[PET-OMAD-S (machine-learned potential)] Sc₄ZrAg₅ (P4/mmm): lowest optical phonon frequency at Γ (imaginary shown as negative) = 50.48 1/cm
[MACE-MPA-0 (machine-learned potential)] SmAg₂Zn (R3̄m) (remark: doubtful: it relaxed to a cell whose proportions differ from the given one's by over 8%): lowest optical phonon frequency at Γ (imaginary shown as negative) = 24.77 1/cm
[SevenNet-0+D3(BJ) (machine-learned potential)] TiN₂O₆F₂ (P3̄m1): lowest optical phonon frequency at Γ (imaginary shown as negative) = -139.4 1/cm
[r²SCAN+D3(BJ)] VSnSe₂Te₂ (P2/m) (remark: not the ground state; doubtful: it relaxed to a cell whose proportions differ from the given one's by over 8%): lowest optical phonon frequency at Γ (imaginary shown as negative) = 54.51 1/cm
[rVV10] Hf2SnV2S10 (P-3m1): lowest optical phonon frequency at Γ (imaginary shown as negative) = -153.4 1/cm
[r2SCAN] K₂GeBr₄ (I4/mmm): lowest optical phonon frequency at Γ (imaginary shown as negative) = -73.14 1/cm
[PBEsol] MgIrLi2 (I4/mmm): lowest optical phonon frequency at Γ (imaginary shown as negative) = 133.2 1/cm
[PET-OMat-S (machine-learned potential)] Pb₄MgS₂Se₃ (R3̄m): lowest optical phonon frequency at Γ (imaginary shown as negative) = 30.20 1/cm
[PET-MAD-S 1.6 (machine-learned potential)] Ga₅N₂PSb₂ (R3m): lowest optical phonon frequency at Γ (imaginary shown as negative) = 34.51 1/cm
[SevenNet-l3i5 (machine-learned potential)] CoPdSi (P6₃/mmc): lowest optical phonon frequency at Γ (imaginary shown as negative) = 69.64 1/cm
[GFN1-xTB (tight binding)] InAl₄BAs₆ (P3m1): lowest optical phonon frequency at Γ (imaginary shown as negative) = -33.82 1/cm
[PBEsol] Rh₅PtAl₆ (Cmmm): lowest optical phonon frequency at Γ (imaginary shown as negative) = 105.1 1/cm